formula & system & method & remark & result \\
\hline
the reaction CH3N(CH3)CH2CH2NCH3* → CH3N(CH3)CH2CH2NCH2* + H* on Al-terminated NiAl(100) & - & RPBE//rev-vdW-DF2 & the barrier may be too low, as DFT didn't follow the whole path & activation barrier from the adsorbed reactant 0.92 eV \\
the reaction Ru(Me-amd)2(CO)2* → Ru(Me-amd)(CO)2* + Me-amd* on Ru(0001) precovered with 1.9 Me-amd per nm² & 1.59 nm² cell, Me-amd: N,N'-dimethylacetamidinate & r²SCAN+rVV10//rev-vdW-DF2 & the same calculation in rev-vdW-DF2 missed its lab check on clean surfaces' barriers & activation barrier from the adsorbed reactant 0.41 eV; energy of the transition state relative to the gas-phase reactant -3.82 eV \\
reaction Cu(P(CH3)3)(Cp)* → Cu(cyclo[CCHCHCHCH])(P(CH3)3)* + H* on Al-terminated θ-CuAl2(001) precovered with 21.9 Cu per nm² & slab cell with a surface area of 1.83 nm² & optB88-vdW//rev-vdW-DF2 & the same calculation in rev-vdW-DF2 missed its lab check on clean surfaces' barriers; an adsorbate's ring lies on the surface, and has nearly left its metal; it may split as it lands; the layer has a lower arrangement that the search missed; the surface itself rearranges; the layer is metastable & activation barrier from the adsorbed reactant 1.42 eV \\
H$_2$O$_2$* → OOH* + H* on Mo(110) already carrying 10.7 × 10¹⁴ O adatoms/cm² & slab cell with a surface area of 1.12 nm² & RPBE//rev-vdW-DF2 & an adsorbed state may be short-lived; the layer has a lower arrangement that the search missed; only an estimate, as no saddle converged & activation barrier from the adsorbed reactant 1.05 eV \\
the reaction CH3N(CH)CH* → CH3NCH* + CH* on Al/Ru-terminated RuAl(110) & - & optB88-vdW//rev-vdW-DF2 & the same calculation in rev-vdW-DF2 missed its lab check & activation barrier from the adsorbed reactant 0.53 eV \\
the reaction RhCl(CO)* → RhCl* + CO* on Rh(100) & - & RPBE//rev-vdW-DF2 & - & activation barrier from the adsorbed reactant 0.41 eV \\
the reaction CH3CNHCH* → CH3CNCH* + H* on Co/Si-terminated CoSi2(110) & - & optB88-vdW//rev-vdW-DF2 & the same calculation in rev-vdW-DF2 missed its lab check & activation barrier from the adsorbed reactant 1.34 eV \\
reaction SiH$_4$* → SiH$_3$* + H* on Si-terminated tetragonal MoSi$_2$(112) precovered with 2.4 (CH$_3$)$_3$CN per nm² & slab cell with a surface area of 1.65 nm² & RPBE//rev-vdW-DF2 & the reactant is unbound in this method, so this means little & activation barrier from the adsorbed reactant 1.45 eV \\